{"formula": "Nb₂MoAl₃N₆", "sg": "P3m1", "case": "neutral Hᵢ center, 48-atom supercell", "xc": "r²SCAN", "remark": "doubtful: the cells may differ in a second way, such as a distortion that only some of them made, so their differences needn't come from the stated change", "maximum displacement of a host atom from its unrelaxed position [Å]": 0.189}
{"formula": "YMnPt₆", "sg": "P4/mmm", "case": "neutral Hᵢ center, 32-atom supercell", "xc": "GGA-PBEsol", "maximum displacement of a host atom from its unrelaxed position [Å]": 0.135}
{"formula": "rock-salt NaCl", "sg": "Fm-3m", "case": "neutral Cl interstitial, 32-atom cell", "xc": "r²SCAN", "maximum displacement of a host atom from its unrelaxed position [Å]": 1.191}
{"formula": "Sr₂CaPt₆PdB₂", "sg": "P1̄", "case": "neutral V_Pt center, 36-atom supercell", "xc": "r²SCAN", "maximum displacement of a host atom from its unrelaxed position [Å]": 0.123}
{"formula": "NbMoN₂", "sg": "Pmma", "case": "neutral Nᵢ center, 32-atom supercell", "xc": "r²SCAN", "maximum displacement of a host atom from its unrelaxed position [Å]": 0.653}
{"formula": "Al₃N₂As", "sg": "P6₃mc", "case": "neutral V_Al center (next to 1 N), 48-atom supercell", "xc": "r²SCAN", "maximum displacement of a host atom from its unrelaxed position [Å]": 0.418}
{"formula": "Ga₆Al₂Se₅S₃", "sg": "P3m1", "case": "neutral Hᵢ center, 48-atom supercell", "xc": "r²SCAN+D3(BJ)", "maximum displacement of a host atom from its unrelaxed position [Å]": 0.391}
{"formula": "LaCuGa", "sg": "P31m", "case": "neutral Hᵢ center, 27-atom supercell", "xc": "r²SCAN", "maximum displacement of a host atom from its unrelaxed position [Å]": 0.123}
{"formula": "SrZnSi", "sg": "P6₃/mmc", "case": "neutral Cᵢ center, 24-atom supercell", "xc": "r²SCAN", "maximum displacement of a host atom from its unrelaxed position [Å]": 0.440}
{"formula": "YTiSi₂O₇", "sg": "C2", "case": "neutral V_O center (site 2 of 4), 33-atom supercell", "xc": "GGA-PBEsol", "maximum displacement of a host atom from its unrelaxed position [Å]": 0.217}
{"formula": "NaCd₂GaO₄", "sg": "I4̄2m", "case": "neutral Oᵢ center, 40-atom supercell", "xc": "r²SCAN", "maximum displacement of a host atom from its unrelaxed position [Å]": 0.750}
{"formula": "Hf5TaC2", "sg": "P3m1", "case": "neutral H interstitial, 32-atom cell", "xc": "r²SCAN", "maximum displacement of a host atom from its unrelaxed position [Å]": 0.057}
{"formula": "Fr₂AgSbCl₆", "sg": "Fm3̄m", "case": "neutral Clᵢ center, 30-atom supercell", "xc": "HSE", "maximum displacement of a host atom from its unrelaxed position [Å]": 0.718}
{"formula": "AgAl", "sg": "P2₁/m", "case": "neutral Oᵢ center, 32-atom supercell", "xc": "r²SCAN", "maximum displacement of a host atom from its unrelaxed position [Å]": 0.427}
{"formula": "InCrGaF₆", "sg": "C2", "case": "neutral Hᵢ center, 27-atom supercell", "xc": "HSE", "maximum displacement of a host atom from its unrelaxed position [Å]": 1.305}
{"formula": "Pb₃Sn₂S₄Se", "sg": "Imm2", "case": "neutral Pbᵢ center, 30-atom supercell", "xc": "HSE", "maximum displacement of a host atom from its unrelaxed position [Å]": 1.630}
{"formula": "HfGaS", "sg": "P4/nmm", "case": "neutral Sᵢ center, 48-atom supercell", "xc": "r²SCAN", "maximum displacement of a host atom from its unrelaxed position [Å]": 1.700}
{"formula": "Cs₂AuMnBr₆", "sg": "I4/mmm", "case": "neutral Auᵢ center, 30-atom supercell", "xc": "r²SCAN", "maximum displacement of a host atom from its unrelaxed position [Å]": 0.471}
{"formula": "GaAl₆BN₈", "sg": "F4̄3m", "case": "neutral Gaᵢ center, 32-atom supercell", "xc": "r²SCAN", "maximum displacement of a host atom from its unrelaxed position [Å]": 1.371}
{"formula": "Al₂AsSb", "sg": "Pmm2", "case": "neutral Hᵢ center, 48-atom supercell", "xc": "r²SCAN", "maximum displacement of a host atom from its unrelaxed position [Å]": 0.596}
{"formula": "Pd₄Bi₃", "sg": "I4/mmm", "case": "neutral Cᵢ center, 35-atom supercell", "xc": "r²SCAN", "maximum displacement of a host atom from its unrelaxed position [Å]": 0.229}
{"formula": "RhSi₂", "sg": "Cmce", "case": "neutral Siᵢ center, 48-atom supercell", "xc": "r²SCAN", "maximum displacement of a host atom from its unrelaxed position [Å]": 2.350}
{"formula": "MnZrO₃", "sg": "R3c", "case": "neutral Heᵢ center, 40-atom supercell", "xc": "r²SCAN", "maximum displacement of a host atom from its unrelaxed position [Å]": 0.154}
{"formula": "TiTa₂VC₃", "sg": "R3m", "case": "neutral Taᵢ center, 28-atom supercell", "xc": "r²SCAN", "maximum displacement of a host atom from its unrelaxed position [Å]": 0.347}
{"formula": "Ge₂Si₃C₃", "sg": "Pm", "case": "neutral Si_Ge center (site 2 of 2), 32-atom supercell", "xc": "r²SCAN", "maximum displacement of a host atom from its unrelaxed position [Å]": 0.275}
{"formula": "Ta₃W₅", "sg": "Im3̄m", "case": "neutral Nᵢ center, 32-atom supercell", "xc": "r²SCAN", "maximum displacement of a host atom from its unrelaxed position [Å]": 0.304}
{"formula": "La3Pt4Ge4", "sg": "Immm", "case": "neutral La interstitial, 33-atom cell", "xc": "r²SCAN", "maximum displacement of a host atom from its unrelaxed position [Å]": 1.249}
{"formula": "LiTcF₆", "sg": "Fm3̄m", "case": "neutral V_Tc center, 32-atom supercell", "xc": "r²SCAN", "maximum displacement of a host atom from its unrelaxed position [Å]": 0.196}
{"formula": "Zr₆CoSi₂", "sg": "P31m", "case": "neutral Oᵢ center, 27-atom supercell", "xc": "r²SCAN", "maximum displacement of a host atom from its unrelaxed position [Å]": 0.242}
{"formula": "Sc₄BiSe₃", "sg": "Pmmm", "case": "neutral Hᵢ center, 32-atom supercell", "xc": "r²SCAN", "maximum displacement of a host atom from its unrelaxed position [Å]": 0.292}
{"formula": "Cd₂OTe", "sg": "I4̄2d", "case": "neutral V_Cd center, 32-atom supercell", "xc": "r²SCAN", "maximum displacement of a host atom from its unrelaxed position [Å]": 0.705}
{"formula": "Sr₂OsH₆", "sg": "Fm3̄m", "case": "neutral Osᵢ center, 72-atom supercell", "xc": "r²SCAN", "maximum displacement of a host atom from its unrelaxed position [Å]": 0.180}